Computed values

We ran r2SCAN+rVV10 on Ba2ClP in R-3m and found that its vib. free energy (50 K) is 21 meV/atom, its vib. free energy (100 K) is 15 meV/atom, its vib. free energy (200 K) is -12 meV/atom, its vib. free energy (298 K) is -50 meV/atom, its vib. free energy (600 K) is -212 meV/atom and its vib. free energy (1000 K) is -486 meV/atom.

We ran r2SCAN on Bi2O2Se3Sr2 in C2/m and found that its first moment of the normalized strontium partial phonon density of states is 121 cm^-1, its first moment of the normalized bismuth partial phonon density of states is 88 cm^-1, its first moment of the normalized oxygen partial phonon density of states is 375 cm^-1 and its first moment of the normalized selenium partial phonon density of states is 109 cm^-1.

When BaZrGeO5 in C2/c is calculated with r2SCAN (remark: without LO-TO splitting), the highest optical phonon frequency at Γ is 844 cm^-1.

When electron transport in CaIn2P2 in P6_3/mmc is calculated with r2SCAN + spin-orbit coupling (remark: The undoped crystal's own electrons and holes change the coefficient by 10 μV/K or more up to 10¹⁸ per cm³ at 900 K, and the second set's often at heavier doping and lower temperature too. Those values hang on the gap, and on giving electrons and holes the same relaxation time. r2SCAN usually makes a gap too narrow. HSE06 gives these bands a gap of 1.12 eV), the peak τ-scaled power factor σS²/τ at 300 K is 18 ×10¹⁰ W/(m K² s), the peak τ-scaled power factor σS²/τ at 600 K is 49 ×10¹⁰ W/(m K² s) and the peak τ-scaled power factor σS²/τ at 900 K is 80 ×10¹⁰ W/(m K² s).